First-principles data

With HSE06, we obtain for the Zn$_{Ga}$-Si$_{Ga}$ associate in gallium arsenide (GaAs) (most stable configuration of each charge state) a formation energy change ΔE$_{form}$ of the defect in charge state 0 for a -1.5% hydrostatic change in cell volume of -30 meV, a formation energy change ΔE$_{form}$ of the defect in charge state 0 for a +1.5% hydrostatic change in cell volume of 28 meV, a formation energy shift for q = 0 under -2% in-plane biaxial strain on (001), energetically preferred orientation of -52 meV, a formation energy shift for q = 0 under +2% in-plane biaxial strain on (001), energetically preferred orientation of 34 meV, an E$_{form}$(ε = -1%) − E$_{form}$(ε = 0), uniaxial σ ∥ [110], q = 0, lowest-energy orientation of -12 meV and an E$_{form}$(ε = +1%) − E$_{form}$(ε = 0), uniaxial σ ∥ [110], q = 0, lowest-energy orientation of 8 meV.

With HSE06, we obtain for the O$_{i}$-Ge$_{Y}$ associate in cubic Y$_{2}$O$_{3}$ (most stable configuration of each charge state) (remark: not checked against measurements) a hydrostatic strain-induced shift in formation energy for charge state q = +1 at ΔV/V = -1.5%, with E$_{F}$ at the valence band maximum of -75 meV, a hydrostatic strain-induced shift in formation energy for charge state q = +1 at ΔV/V = +1.5%, with E$_{F}$ at the valence band maximum of 66 meV, a change in defect formation energy at -2% biaxial strain in the (001) plane, most favorable orientation, charge state +1, Fermi level at the VBM of -107 meV, a change in defect formation energy at +2% biaxial strain in the (001) plane, most favorable orientation, charge state +1, Fermi level at the VBM of 92 meV, a strain-induced shift in formation energy for the lowest-energy defect orientation, uniaxial stress along [110], -1% strain, q = +1, E$_{F}$ = E$_{VBM}$ of -47 meV and a strain-induced shift in formation energy for the lowest-energy defect orientation, uniaxial stress along [110], +1% strain, q = +1, E$_{F}$ = E$_{VBM}$ of -12 meV.

With HSE06, we obtain for Te on Sb's site next to Zn on Ga's site in zinc-blende GaSb (F-43m) (in its lowest form at each charge) (remark: not checked against measurements) a formation energy change ΔE$_{form}$ of the defect in charge state 0 for a -1.5% hydrostatic change in cell volume of 9 meV, a formation energy change ΔE$_{form}$ of the defect in charge state 0 for a +1.5% hydrostatic change in cell volume of -10 meV, a formation energy shift for q = 0 under -2% in-plane biaxial strain on (001), energetically preferred orientation of 8 meV, a formation energy shift for q = 0 under +2% in-plane biaxial strain on (001), energetically preferred orientation of -20 meV, an E$_{form}$(ε = -1%) − E$_{form}$(ε = 0), uniaxial σ ∥ [110], q = 0, lowest-energy orientation of 1 meV and an E$_{form}$(ε = +1%) − E$_{form}$(ε = 0), uniaxial σ ∥ [110], q = 0, lowest-energy orientation of -5 meV.

With HSE06, we obtain for the Si$_{Al}$-Ga$_{Al}$ associate in aluminum nitride (AlN) (most stable configuration of each charge state) (remark: not checked against measurements) a hydrostatic strain-induced shift in formation energy for charge state q = +1 at ΔV/V = -1.5%, with E$_{F}$ at the valence band maximum of -27 meV, a hydrostatic strain-induced shift in formation energy for charge state q = +1 at ΔV/V = +1.5%, with E$_{F}$ at the valence band maximum of 28 meV, a change in defect formation energy at -2% biaxial strain in the (001) plane for charge state +1, with the Fermi level at the VBM of -265 meV, a change in defect formation energy at +2% biaxial strain in the (001) plane for charge state +1, with the Fermi level at the VBM of 278 meV, a strain-induced shift in formation energy for the lowest-energy defect orientation, uniaxial stress along [100], -1% strain, q = +1, E$_{F}$ = E$_{VBM}$ of -53 meV and a strain-induced shift in formation energy for the lowest-energy defect orientation, uniaxial stress along [100], +1% strain, q = +1, E$_{F}$ = E$_{VBM}$ of 50 meV.

Calculations on Sc on Ge's site in rutile GeO2 (P42/mnm) (in its lowest form at each charge) with HSE06 (remark: not checked against measurements) yield a hydrostatic strain-induced shift in formation energy for charge state q = -1 at ΔV/V = -1.5%, with E$_{F}$ at the valence band maximum of 212 meV, a hydrostatic strain-induced shift in formation energy for charge state q = -1 at ΔV/V = +1.5%, with E$_{F}$ at the valence band maximum of -203 meV, a change in defect formation energy at -2% biaxial strain in the (001) plane for charge state -1, with the Fermi level at the VBM of 342 meV, a change in defect formation energy at +2% biaxial strain in the (001) plane for charge state -1, with the Fermi level at the VBM of -246 meV, a change in defect formation energy at -1% strain under uniaxial stress along [100], charge state -1, Fermi level at the VBM of 46 meV and a change in defect formation energy at +1% strain under uniaxial stress along [100], charge state -1, Fermi level at the VBM of -35 meV.

Calculations on the Li$_{i}$-B$_{Ge}$ associate in Ge (most stable configuration of each charge state) with HSE06 yield a formation energy change ΔE$_{form}$ of the defect in charge state 0 for a -1.5% hydrostatic change in cell volume of -106 meV, a formation energy change ΔE$_{form}$ of the defect in charge state 0 for a +1.5% hydrostatic change in cell volume of 101 meV, a formation energy shift for q = 0 under -2% in-plane biaxial strain on (001), energetically preferred orientation of -184 meV, a formation energy shift for q = 0 under +2% in-plane biaxial strain on (001), energetically preferred orientation of 176 meV, an E$_{form}$(ε = -1%) − E$_{form}$(ε = 0), uniaxial σ ∥ [110], q = 0, lowest-energy orientation of -49 meV and an E$_{form}$(ε = +1%) − E$_{form}$(ε = 0), uniaxial σ ∥ [110], q = 0, lowest-energy orientation of 38 meV.

Calculations on the C$_{Si}$-Au$_{Si}$ associate in Si (most stable configuration of each charge state) with HSE06 yield a formation energy change ΔE$_{form}$ of the defect in charge state 0 for a -1.5% hydrostatic change in cell volume of -208 meV, a formation energy change ΔE$_{form}$ of the defect in charge state 0 for a +1.5% hydrostatic change in cell volume of 198 meV, a formation energy shift for q = 0 under -2% in-plane biaxial strain on (001), energetically preferred orientation of -516 meV, a formation energy shift for q = 0 under +2% in-plane biaxial strain on (001), energetically preferred orientation of 190 meV, an E$_{form}$(ε = -1%) − E$_{form}$(ε = 0), uniaxial σ ∥ [110], q = 0, lowest-energy orientation of -196 meV and an E$_{form}$(ε = +1%) − E$_{form}$(ε = 0), uniaxial σ ∥ [110], q = 0, lowest-energy orientation of 15 meV.

With HSE06, we obtain for the Vac$_{O}$-Mg$_{Hf}$ associate in ordered Hf$_{0.5}$Zr$_{0.5}$O$_{2}$ (Pc, No. 7) (chemically ordered alloy, most stable configuration at every charge state) (remark: the supercell may bias an open shell's anisotropy; a doubtful electronic state; not checked against measurements) a hydrostatic strain-induced shift in formation energy for charge state q = -1 at ΔV/V = -1.5%, with E$_{F}$ at the valence band maximum of 4 meV, a hydrostatic strain-induced shift in formation energy for charge state q = -1 at ΔV/V = +1.5%, with E$_{F}$ at the valence band maximum of -16 meV, a change in defect formation energy at -2% biaxial strain in the (001) plane for charge state -1, with the Fermi level at the VBM of -133 meV, a change in defect formation energy at +2% biaxial strain in the (001) plane for charge state -1, with the Fermi level at the VBM of 2 meV, a change in defect formation energy at -1% strain under uniaxial stress along [100], charge state -1, Fermi level at the VBM of -48 meV and a change in defect formation energy at +1% strain under uniaxial stress along [100], charge state -1, Fermi level at the VBM of 35 meV.

With HSE06, we obtain for Al on Si's site next to Ti on Hf's site in HfSiO4 (I41/amd) (in its lowest form at each charge) (remark: the supercell may bias an open shell's anisotropy; not checked against measurements) a hydrostatic strain-induced shift in formation energy for charge state q = +1 at ΔV/V = -1.5%, with E$_{F}$ at the valence band maximum of -31 meV, a hydrostatic strain-induced shift in formation energy for charge state q = +1 at ΔV/V = +1.5%, with E$_{F}$ at the valence band maximum of 23 meV, a change in defect formation energy at -2% biaxial strain in the (001) plane for charge state +1, with the Fermi level at the VBM of -248 meV, a change in defect formation energy at +2% biaxial strain in the (001) plane for charge state +1, with the Fermi level at the VBM of 191 meV, a strain-induced shift in formation energy for the lowest-energy defect orientation, uniaxial stress along [100], -1% strain, q = +1, E$_{F}$ = E$_{VBM}$ of -80 meV and a strain-induced shift in formation energy for the lowest-energy defect orientation, uniaxial stress along [100], +1% strain, q = +1, E$_{F}$ = E$_{VBM}$ of 21 meV.

Calculations on the Hf$_{Ga}$-Ca$_{Ga}$ associate in β-Ga$_{2}$O$_{3}$ (C2/m, No. 12) (most stable configuration of each charge state) with HSE06 (remark: not checked against measurements) yield a formation energy change ΔE$_{form}$ of the defect in charge state 0 for a -1.5% hydrostatic change in cell volume of 351 meV, a formation energy change ΔE$_{form}$ of the defect in charge state 0 for a +1.5% hydrostatic change in cell volume of -345 meV, a formation energy at -2% (001) biaxial strain relative to the unstrained crystal, q = 0 of 668 meV, a formation energy at +2% (001) biaxial strain relative to the unstrained crystal, q = 0 of -692 meV, a formation energy change ΔE$_{form}$ of the defect in charge state 0 (uniaxial stress ∥ [100], -1% strain) of 74 meV and a formation energy change ΔE$_{form}$ of the defect in charge state 0 (uniaxial stress ∥ [100], +1% strain) of -73 meV.

With HSE06, we obtain for the Mo$_{In}$-Al$_{In}$ associate in bixbyite In$_{2}$O$_{3}$ (Ia-3, No. 206) (most stable configuration of each charge state) (remark: not checked against measurements) a hydrostatic strain-induced shift in formation energy for charge state q = +3 at ΔV/V = -1.5%, with E$_{F}$ at the valence band maximum of -159 meV, a hydrostatic strain-induced shift in formation energy for charge state q = +3 at ΔV/V = +1.5%, with E$_{F}$ at the valence band maximum of 138 meV, a change in defect formation energy at -2% biaxial strain in the (001) plane, most favorable orientation, charge state +3, Fermi level at the VBM of -161 meV, a change in defect formation energy at +2% biaxial strain in the (001) plane, most favorable orientation, charge state +3, Fermi level at the VBM of 211 meV, a strain-induced shift in formation energy for the lowest-energy defect orientation, uniaxial stress along [110], -1% strain, q = +3, E$_{F}$ = E$_{VBM}$ of -60 meV and a strain-induced shift in formation energy for the lowest-energy defect orientation, uniaxial stress along [110], +1% strain, q = +3, E$_{F}$ = E$_{VBM}$ of 12 meV.

With HSE06, we obtain for the Sn$_{Zn}$-Cu$_{Zn}$ associate in zinc oxide (ZnO) (most stable configuration of each charge state) (remark: not checked against measurements) a hydrostatic strain-induced shift in formation energy for charge state q = +1 at ΔV/V = -1.5%, with E$_{F}$ at the valence band maximum of 164 meV, a hydrostatic strain-induced shift in formation energy for charge state q = +1 at ΔV/V = +1.5%, with E$_{F}$ at the valence band maximum of -174 meV, a change in defect formation energy at -2% biaxial strain in the (001) plane for charge state +1, with the Fermi level at the VBM of 412 meV, a change in defect formation energy at +2% biaxial strain in the (001) plane for charge state +1, with the Fermi level at the VBM of -444 meV, a strain-induced shift in formation energy for the lowest-energy defect orientation, uniaxial stress along [100], -1% strain, q = +1, E$_{F}$ = E$_{VBM}$ of 68 meV and a strain-induced shift in formation energy for the lowest-energy defect orientation, uniaxial stress along [100], +1% strain, q = +1, E$_{F}$ = E$_{VBM}$ of -58 meV.